Calculated properties

Formula; Functional; Remark; Result
LiCl(100) (Fm-3m)/KMgF3(100) (Pm-3m); r2SCAN+rVV10 with HSE06 band edges; -; "VBO (LiCl − KMgF3) 2.03 eV; CBO (LiCl − KMgF3) 0.13 eV"
film of LaS(100) (Fm-3m) on TeO2(101) (P41212); r2SCAN+rVV10; -; "closest atomic contact across the interface 2.24 Å; interface dipole Δ -2.10 eV"
R3m BaTiO3(11-20) on F-43m TiNiSn(110); r2SCAN+rVV10; -; "W_sep 2.23 J/m2; closest atomic contact across the interface 1.83 Å; interface dipole Δ -1.36 eV"
crystalline Zr3Sc gate on amorphous Al2O3, with 4.5 interfacial O atoms per nm²; DFT-r2SCAN; "a learned potential made the glass; this method failed its lab check"; effective work function 3.394 eV
AlN(000-1) with a RhGe overlayer; r2SCAN with HSE06 band edges; this method failed its lab check; "n-type SBH 2.99 eV; p-type SBH 2.61 eV"
CoNi gate on amorphous ZrO2; r2SCAN with HSE06 band edges; "a learned potential made the glass; doubtful"; p-type SBH 3.477 eV
c-BN(110) with a HfN overlayer; DFT-r2SCAN; -; specific interfacial energy 3.68 J/m2
film of Cu2SiS3(010) (Cc) on CdTe(110) (F-43m); r2SCAN+rVV10; -; "W_sep 0.34 J/m2; closest atomic contact across the interface 2.56 Å; interface dipole Δ 0.60 eV"